{"compound": "ScInN2", "space_group": "P4/mmm", "system": "+2% uniaxial strain along [001]", "method": "PBE", "calculated minimum vertical band gap [eV]": 0.456}
{"compound": "ordered Ge₀.₂₅Si₀.₇₅", "space_group": "P-4m2", "method": "PBEsol", "B0 [GPa]": 83}